Simulation summary

Q: What does r2SCAN give for tetragonal Ba3BN3 (P4/mmm) (remark: has imaginary modes)?
A: The electronic permittivity is 5.66, the refractive index is 2.38, the birefringence is 0.477, the reflectance below the gap is 0.167, the electronic polarisability is 21.4 Å³ per formula unit and the highest polar longitudinal frequency is 1704 cm-1.

Task: estimate the HSE06 result for orthorhombic AgLaBaSeS2 (Cmcm).
Answer: electronic permittivity 5.60, refractive index 2.37, birefringence 0.155, reflectance below the gap 0.165 and electronic polarisability 23.6 Å³ per formula unit

Task: estimate the HSE06 result for cubic Sc2MnO4 (Fd-3m).
Answer: electronic permittivity 3.83, refractive index 1.96, birefringence 0.000, reflectance below the gap 0.105 and electronic polarisability 10.0 Å³ per formula unit

Q: What does HSE06 give for triclinic SbOF3 (P-1)?
A: The electronic permittivity is 2.24, the refractive index is 1.50, the birefringence is 0.099, the reflectance below the gap is 0.039 and the electronic polarisability is 5.33 Å³ per formula unit.

Q: What does r2SCAN and r2SCAN+rVV10 give for orthorhombic AlNaI4 (Pnma)?
A: The electronic permittivity is 3.39, the ionic permittivity is 3.11, the refractive index is 1.84, the birefringence is 0.020, the reflectance below the gap is 0.087 and the electronic polarisability is 25.1 Å³ per formula unit.

Q: What does HSE06 give for Y2WO6 (P212121)?
A: The electronic permittivity is 4.04, the refractive index is 2.01, the birefringence is 0.007, the reflectance below the gap is 0.112 and the electronic polarisability is 14.0 Å³ per formula unit.

Task: estimate the r2SCAN result for monoclinic SnCa3Si2O9 (P21/c).
Answer: electronic permittivity 3.06, ionic permittivity 6.41, refractive index 1.75, birefringence 0.011, reflectance below the gap 0.074 and electronic polarisability 18.7 Å³ per formula unit

Task: estimate the r2SCAN and HSE06 result for RuTa2O7F (Cmmm).
Answer: electronic permittivity 8.76, ionic permittivity 104, refractive index 2.96, birefringence 1.787, reflectance below the gap 0.245 and electronic polarisability 22.2 Å³ per formula unit

Q: What does r2SCAN give for triclinic Zn2Ba2B6O13 (P-1)?
A: The electronic permittivity is 2.82, the ionic permittivity is 6.16, the refractive index is 1.68, the birefringence is 0.095, the reflectance below the gap is 0.064 and the electronic polarisability is 25.3 Å³ per formula unit.

Q: What does r2SCAN give for cubic MoAl6Cd4O16 (I-43m) (remark: has imaginary modes)?
A: The electronic permittivity is 2.98, the ionic permittivity is 3.65, the refractive index is 1.72, the birefringence is 0.000, the reflectance below the gap is 0.071 and the electronic polarisability is 37.0 Å³ per formula unit.

Q: What does HSE06 give for BaTiO3 (P21/m)?
A: The electronic permittivity is 3.06, the refractive index is 1.75, the birefringence is 0.134, the reflectance below the gap is 0.074 and the electronic polarisability is 9.36 Å³ per formula unit.
When BaTiO3 (P4mm) is measured, the electronic permittivity is 5.8 (square of refractive index) and the refractive index is 2.4 (average). When BaTiO3 (tetragonal, P4mm) is measured, the size of the birefringence is 0.055 (single crystal, 298 K, negative, n_c - n_a = -0.055).

Task: estimate the r2SCAN and r2SCAN+rVV10 result for trigonal InGeTe3 (P-31m).
Answer: electronic permittivity 11.8, ionic permittivity 6.25, refractive index 3.43, birefringence 0.672, reflectance below the gap 0.301 and electronic polarisability 29.8 Å³ per formula unit

Q: What does HSE06 give for monoclinic V2Zn4O9 (P21)?
A: The electronic permittivity is 3.90, the refractive index is 1.98, the birefringence is 0.040, the reflectance below the gap is 0.107 and the electronic polarisability is 21.2 Å³ per formula unit.

Q: What does HSE06 give for Ba2CrWO6 (I4/mmm)?
A: The electronic permittivity is 4.81, the refractive index is 2.19, the birefringence is 0.101, the reflectance below the gap is 0.140 and the electronic polarisability is 18.5 Å³ per formula unit.

Task: estimate the HSE06 result for Dion–Jacobson layered perovskite Nb2LaCsO7.
Answer: electronic permittivity 3.97, refractive index 1.99, birefringence 0.100, reflectance below the gap 0.110 and electronic polarisability 20.5 Å³ per formula unit

Task: estimate the HSE06 result for monoclinic Zr2As2O12S (Cc).
Answer: electronic permittivity 2.72, refractive index 1.65, birefringence 0.029, reflectance below the gap 0.060 and electronic polarisability 24.5 Å³ per formula unit

Q: What does r2SCAN+U+rVV10 and HSE06 give for monoclinic MnSb2F8 (C2/m)?
A: The electronic permittivity is 2.70, the ionic permittivity is 9.99, the refractive index is 1.64, the birefringence is 0.085, the reflectance below the gap is 0.059 and the electronic polarisability is 13.9 Å³ per formula unit.

Q: What does HSE06 give for Sr2Cu3O5 (Cmmm)?
A: The electronic permittivity is 4.70, the refractive index is 2.17, the birefringence is 0.532, the reflectance below the gap is 0.136 and the electronic polarisability is 17.3 Å³ per formula unit.

Q: What does r2SCAN give for triclinic CaBi6O20P4 (P-1)?
A: The electronic permittivity is 4.18, the ionic permittivity is 25.6, the refractive index is 2.05, the birefringence is 0.066, the reflectance below the gap is 0.118 and the electronic polarisability is 51.5 Å³ per formula unit.

Q: What does r2SCAN and r2SCAN+rVV10 give for orthorhombic Ba5P4 (Pnma)?
A: The electronic permittivity is 8.34, the ionic permittivity is 13.5, the refractive index is 2.89, the birefringence is 0.046, the reflectance below the gap is 0.236 and the electronic polarisability is 49.2 Å³ per formula unit.

Task: estimate the HSE06 result for tetragonal HgAg2I4 (I-4).
Answer: electronic permittivity 4.85, refractive index 2.20, birefringence 0.006, reflectance below the gap 0.141 and electronic polarisability 34.1 Å³ per formula unit

Task: estimate the r2SCAN result for BaIn2F8 (C2/m).
Answer: electronic permittivity 2.60, ionic permittivity 6.54, refractive index 1.61, birefringence 0.025, reflectance below the gap 0.055 and electronic polarisability 11.8 Å³ per formula unit

Task: estimate the r2SCAN result for monoclinic ZnSe2O5 (C2/c).
Answer: electronic permittivity 3.78, ionic permittivity 6.54, refractive index 1.95, birefringence 0.272, reflectance below the gap 0.103 and electronic polarisability 12.3 Å³ per formula unit

Task: estimate the r2SCAN result for cubic Ga7InAs8 (F-43m).
Answer: electronic permittivity 12.0, ionic permittivity 2.14, refractive index 3.46, birefringence 0.000, reflectance below the gap 0.305 and electronic polarisability 70.3 Å³ per formula unit